First-principles data

CuInP2S6-type monolayer of CuYP2S6, in a form with the mobile ion in the middle plane, moved towards the other metal, on the polar form's lattice; r²SCAN+rVV10 (remark: not checked against measurements); energy relative to the polar form: 134.56 meV per 10-atom cell